{"compound": "LaSF", "space_group": "P4/nmm", "method": "G0W0+BSE", "reflectance at 589 nm [%]": 16.21, "refractive index at 589 nm": 2.348, "experimental value": "refractive index 2.06 (tetragonal, PbFCl type, least principal value, immersion)"}
{"compound": "ordered Ti3Al0.5In0.5N", "space_group": "P4/mmm", "method": "PBEsol", "reflectance at 589 nm [%]": 55.94, "refractive index at 589 nm": 4.383, "extinction coefficient at 589 nm": 3.288, "refractive index at 193 nm": 1.375, "extinction coefficient at 193 nm": 2.520}